We ran ωB97M(2) with measured sublimation enthalpies and rev-vdW-DF2's formation energy of the solid on the reaction Ta(CH3)3Cl2(g) + 3/2 Si2H6(g) → TaSi2(s) + SiCl2(g) + 3 H2(g) + 3 CH4(g) (remark: the same calculation in ωB97M-V missed its lab check) and found that its enthalpy change of the reaction at 298 K is -2.91 eV.
We ran ωB97M-V with measured sublimation enthalpies and rev-vdW-DF2's formation energy of the solid on the reaction 4 Al(C2H5)3(g) + 2 Ti(CH3)Cl3(g) → TiAl2(s) + 2 Al(C2H5)2Cl(g) + TiCl4(g) + 9 C2H2(g) + 14 H2(g) (remark: this method missed its lab check) and found that its enthalpy change of the reaction at 298 K is 23.04 eV.
We ran CCSD(T) with measured sublimation enthalpies and rev-vdW-DF2's formation energy of the solid on the reaction 3 Ir(EtCp)(cod)(g) + 5 SiH3CH3(g) → Ir3Si5(s) + 3 cyclo[C(CHCH3)CHCHCHCH](g) + 3 CHCCCH(g) + 17/2 C2H2(g) + 23 H2(g) (cod: 1,5-cyclooctadiene) and found that its enthalpy change of the reaction at 298 K is 33.00 eV.
We ran ωB97M-V with measured sublimation enthalpies and rev-vdW-DF2's formation energy of the solid on the deposition of MoSi2(s) from Mo(C6H6)2(g) and 2 SiH2I2(g), releasing 2 C6H6(g) and 4 HI(g) (remark: this method missed its lab check) and found that its enthalpy change of the reaction at 298 K is -1.34 eV.
We ran ωB97M(2) with measured sublimation enthalpies on the reaction Mo((CH3)3CN)2Cl2(g) + 2/3 BH3(g) → Mo(s) + 2 CH3C(CH2)CH3(g) + 2/3 BCl3(g) + 2 H2(g) + N2(g) (remark: the same calculation in ωB97M-V missed its lab check) and found that its enthalpy change of the reaction at 298 K is 0.25 eV.
We ran ωB97M-V with measured sublimation enthalpies on the reaction Ir(cod)Cp(g) + 5/4 CH3CH(CH3)OH(g) → Ir(s) + 13/8 cod(g) + 5/4 CH3C(CH2)OH(g) (cod: 1,5-cyclooctadiene) (remark: this method missed its lab check) and found that its enthalpy change of the reaction at 298 K is 0.74 eV.
We ran ωB97M(2) with measured sublimation enthalpies and rev-vdW-DF2's formation energy of the solid on the reaction 2 Ni(Me-amd)2(g) + SiH4(g) → Ni2Si(s) + 4 CH3CHNCH3(g) + 4 HCN(g) + 4 H2(g) (Me-amd: N,N'-dimethylacetamidinate) (remark: the same calculation in ωB97M-V missed its lab check) and found that its enthalpy change of the reaction at 298 K is 3.51 eV.
When the reaction 3 RhCp(CO)2(g) + 4 SiH4(g) → Rh3Si4(s) + 3 CpH(g) + 6 CO(g) + 13/2 H2(g) is calculated with ωB97M-V with measured sublimation enthalpies and rev-vdW-DF2's formation energy of the solid (remark: this method missed its lab check), the enthalpy change of the reaction at 298 K is -4.69 eV.
We ran ωB97M(2) with measured sublimation enthalpies on the reaction 4/3 AlH3(N(CH3)3)(g) + RuCl4(g) → Ru(s) + 4/3 AlCl3(g) + 4/3 N(CH3)3(g) + 2 H2(g) (remark: the same calculation in ωB97M-V missed its lab check) and found that its enthalpy change of the reaction at 298 K is -6.55 eV.
We ran ωB97M-V with measured sublimation enthalpies and rev-vdW-DF2's formation energy of the solid on the reaction CoH(PF3)4(g) + Al(CH3)3(g) → CoAl(s) + 4 PF3(g) + C2H6(g) + CH4(g) (remark: this method missed its lab check) and found that its enthalpy change of the reaction at 298 K is -1.38 eV.
We ran CCSD(T) with measured sublimation enthalpies and rev-vdW-DF2's formation energy of the solid on the reaction Ru(CO)5(g) + 6 AlH3(N(CH3)3)(g) → RuAl6(s) + 6 N(CH3)3(g) + 5 CO(g) + 9 H2(g) and found that its enthalpy change of the reaction at 298 K is 0.31 eV.
When the reaction Pt(CH3)2(CO)2(g) + 1/3 Si3H8(g) → PtSi(s) + 2 CO(g) + 4/3 H2(g) + 2 CH3(g) is calculated with ωB97M(2) with measured sublimation enthalpies and rev-vdW-DF2's formation energy of the solid (remark: the same calculation in ωB97M-V missed its lab check), the enthalpy change of the reaction at 298 K is 1.74 eV.
When the reaction Ti(N(CH3)2)4(g) + Si2H6(g) → TiSi2(s) + 4 CH3NCH2(g) + 5 H2(g) is calculated with ωB97M(2) with measured sublimation enthalpies and rev-vdW-DF2's formation energy of the solid (remark: the same calculation in ωB97M-V missed its lab check), the enthalpy change of the reaction at 298 K is 3.52 eV.
We ran ωB97M(2) with measured sublimation enthalpies on the reaction Rh(acac)(CO)2(g) + 49/4 O3(g) → Rh(s) + 7 CO2(g) + 5/4 H2(g) + 49/4 O2(g) + 9/4 H2O(g) (acac: acetylacetonate) (remark: the same calculation in ωB97M-V missed its lab check) and found that its enthalpy change of the reaction at 298 K is -49.53 eV.
When the reaction 2 Co(EtCp)2(g) + 9/2 [Al(N(CH3)2)3]2(g) + 49/2 H2(g) → Co2Al9(s) + 27 CH3NCH2(g) + 28 CH4(g) is calculated with ωB97M-V with measured sublimation enthalpies and rev-vdW-DF2's formation energy of the solid (remark: this method missed its lab check), the enthalpy change of the reaction at 298 K is 16.72 eV.
We ran ωB97M-V with measured sublimation enthalpies on W(CH3)6(g) → W(s) + 6 CH3(g) (remark: this method missed its lab check) and found that its enthalpy change of the reaction at 298 K is 6.30 eV.